Simulation summary

PBEsol gives Ru segregated to the coincidence interface between W(001) and TiN(001) (one solute per 0.80 nm² of interface, lattice-matched at 8:9 surface cells with a 45° twist, mismatch strain of -0.2% and -0.2% taken up by TiN) (remark: the same calculation in r2SCAN missed its lab check; an idealized interface, with no sites tried inside the TiN) a Rice-Wang change in the work of separation per solute atom (negative if embrittling) (solute on the W fracture surface) of -0.27 eV. RPBE gives Sc at the Σ5 (001) twist grain boundary in fcc Cu (one solute atom per 0.64 nm²) (remark: only its sign in r2SCAN was checked against measurements; may depend strongly on the coverage) a Rice-Wang change in the work of separation per solute atom (negative if embrittling) (solute at its most stable site on either fracture surface) of 0.28 eV. r²SCAN predicts that Cl in place of Si at the CSL interface of tetragonal MoSi₂(110) with body-centered cubic Ta(110) (one solute per 1.06 nm² of interface, lattice-matched at 3:7 surface cells with a 24.7° twist, mismatch strain of 1.4% and -3.1% taken up by Ta) (remark: this method missed its lab check; an idealized interface, with no sites tried inside the Ta; the conductor would break within itself first) has a Rice-Wang change in the work of separation per solute atom (negative if embrittling) (solute on the MoSi2 fracture surface) of -3.60 eV and a change in the work of separation per area (solute on the MoSi2 fracture surface) of -0.54 J/m². PBEsol gives Co replacing Si at the (114)[11̄0] STGB in C11b MoSi₂ (A = 0.81 nm² per solute) (remark: not checked against measurements; the fracture surfaces are metastable) a Rice-Wang change in the work of separation per solute atom (negative if embrittling) (solute at its most stable site on either fracture surface) of 1.51 eV.